DFT results

Au2 Br6 La1 Rb1 (R3), on the lattice of RbLaIn2Br6 | HSEsol | theoretical minimum direct band gap: 2.975 eV
ordered Sn0.6Ge0.2Si0.2 (R3m) | HISS | theoretical minimum direct band gap: 0.284 eV